| Formula | Symmetry | System | Functional | Remark | Result |
|---|---|---|---|---|---|
| K<sub>2</sub>NiPbN<sub>6</sub>O<sub>12</sub> | No. 202 | neutral vacant N site, 44-atom supercell | r2SCAN | - | mean outward shift of the defect site's first shell of neighbours -0.579 Å; largest shift of a host atom 1.114 Å |
| Lu<sub>2</sub>C<sub>3</sub>N<sub>6</sub> | No. 155 | - | AM05 | - | calculated widest gap near the Fermi level 3.687 eV; calculated gap between filled and empty levels 3.687 eV |
| Mg<sub>5</sub>NiZn<sub>4</sub> | No. 123 | - | PBEsol | - | volume 16.3 Å³ per atom |
| Fe<sub>2</sub>CoNi(11-20) surface | No. 160 | film 4.9 angstroms in thickness | HSE06 | doubtful: the cells may differ in a second way, such as a distortion that only some of them made, so their differences needn't come from the stated change | density of states within about 0.2 eV of the Fermi level 0.247 states/eV per atom; spin polarisation near the Fermi level -10.23 % |
| Hf<sub>8</sub>Ga<sub>2</sub>C<sub>3</sub>N<sub>3</sub> | No. 164 | neutral vacant Hf site (next to 3 N), 48-atom cell, chemical potentials of the pure elements | PBEsol | - | defect formation energy 3.34 eV |
| VW | Cmmm | (100) surface, 4.6 Å film | WC | - | density of states within about 0.2 eV of the Fermi level 1.851 states/eV per atom |
| Nd<sub>2</sub>Fe<sub>2</sub>O<sub>3</sub>Se<sub>2</sub>(100) surface | No. 139 | film 3.9 angstroms in thickness | PBEsol+SOC | - | surface energy 0.71 J/m² |
| Hf<sub>2</sub>MoC<sub>2</sub>N | No. 44 | - | r2SCAN+SOC | - | density of states within about 0.4 eV of the Fermi level 0.338 states/eV per atom |
| CsAlTe<sub>2</sub>(100) surface | No. 140 | film 13.5 angstroms in thickness | vdW-DF3-opt2 | doubtful: it includes the strain energy of another functional's geometry | surface energy 0.28 J/m² |
| CsSnBiI<sub>4</sub>Br<sub>2</sub> | No. 9 | - | PBEsol | - | energy of formation -1.00 eV per atom |
| Sc4ZrZn | P4/mmm | Au substituting for Zn, 1 in 4 | r2SCAN+SOC | - | density of states within about 0.4 eV of the Fermi level 1.234 states/eV per atom |
| rock-salt NpS | - | - | r2SCAN+SOC | - | calculated band gap 0.00 eV |
| Fe2Pt3Ni3 | Pmmm | neutral Ni vacancy (site 3 of 3), 32-atom cell | r2SCAN+rVV10 | - | density of states within about 0.4 eV of the Fermi level 0.598 states/eV per atom; spin polarisation near the Fermi level -54.69 %; net spin moment of the cell 40.99 μB; largest spin moment on one atom 3.448 μB |
| ScGaN<sub>2</sub> | No. 166 | - | PBEsol | - | energy of formation -1.10 eV per atom |
| HfNbAu | No. 129 | neutral vacant Nb site, 24-atom cell, chemical potentials of the pure elements | PET-OMAD-S (machine-learned potential) | - | defect formation energy 2.65 eV |
| Ni5InSn2 | Cmmm | - | HSE06 | - | calculated band gap 0.00 eV |
| CsCrSe<sub>2</sub> | No. 160 | - | mBEEF | - | largest spin moment on one atom 3.277 μB |
| Sb<sub>2</sub>Te<sub>5</sub> | - | neutral vacant Te site (3-fold site) in a sheet, 35-atom supercell | HSE06 | - | calculated widest gap near the Fermi level 0.723 eV; calculated gap between filled and empty levels 0.723 eV |
| Mg4La4Zn3CdIn4 | P-43m | - | r2SCAN | - | volume 24.9 Å³ per atom |
| Mo<sub>5</sub>Se<sub>8</sub>Te<sub>2</sub> | - | neutral vacant Se site (site 7 of 8) in a sheet, 30-atom cell, chemical potentials of the pure elements | r2SCAN+rVV10 | doubtful: it includes the strain energy of another functional's geometry | defect formation energy 3.04 eV |
| LiTlZnSe<sub>2</sub> | No. 156 | - | r2SCAN+rVV10 | - | energy of formation -0.85 eV per atom |
| antiperovskite Ca<sub>3</sub>SnO | - | Te on the Sn site, 1 of 7 replaced | PBEsol | - | substitution energy 0.25 eV |
| TiVC | No. 109 | - | PET-OMat-S (machine-learned potential) | - | elastic constant C44 119.0 GPa; Poisson's ratio (Hill average) 0.290; longitudinal speed of sound in a polycrystal 7.216 km/s; transverse speed of sound in a polycrystal 3.925 km/s; elastic Debye temperature 567.8 K |
| Sr<sub>2</sub>MoAlO<sub>6</sub> | No. 225 | neutral vacant Al site, 40-atom supercell | LDA | - | density of states within about 0.4 eV of the Fermi level 0.170 states/eV per atom; net spin moment of the cell 0.002 μB; largest spin moment on one atom 0.000 μB |
| In<sub>5</sub>As<sub>2</sub>Sb<sub>3</sub>(010) surface | No. 8 | film 4.5 angstroms in thickness | LDA | - | electron affinity 3.90 eV |
| tetragonal PbTiO3 | P4mm | Ge substituting for Pb, 1 in 8 | MACE-MPA-0+D3(BJ) (machine-learned potential) | - | substitution energy 0.52 eV |
| La<sub>3</sub>RuSn | No. 11 | - | HSE06 | - | density of states within about 0.2 eV of the Fermi level 0.606 states/eV per atom |
| Ca<sub>4</sub>Cu | No. 9 | Ag on the Cu site, 1 of 6 replaced | PBEsol | - | density of states within about 0.4 eV of the Fermi level 0.960 states/eV per atom |
| Ta5Pd | Cmmm | (100) surface, 9.2 Å film | PBEsol | - | calculated band gap 0.00 eV |
| IrGe4 | P3121 | In substituting for Ge (site 2 of 3), 1 in 24 | HSE06 | - | density of states within about 0.4 eV of the Fermi level 0.190 states/eV per atom |
| BaFeRhAs<sub>2</sub>(100) surface | No. 119 | film 4.0 angstroms in thickness | r2SCAN+rVV10 | - | net moment 0.55 μB per atom |
| beta-Y<sub>2</sub>Si<sub>2</sub>O<sub>7</sub> | - | Na on the Y site, 1 of 6 replaced | PBEsol | - | substitution energy 9.49 eV |